Computed values

r2SCAN meta-GGA predicts that indium substituting for magnesium (In$_{Mg}$) (site 1 of 2) in MgCdTe$_{2}$ in R3m (sublattice concentration 1/8) has a length of lattice vector a of 4.630 Å, a unit-cell edge length c of 45.26 Å, an average distance from the dopant site to its 4 nearest neighbors of 2.962 Å and a lattice volume change on a per-atom basis of 1.393 %. r2SCAN meta-GGA predicts that Si$_{2}$GeSn in Imm2 has a density of electronic states g(E) within roughly 0.4 eV on either side of the Fermi level of 0.048 states/eV per atom.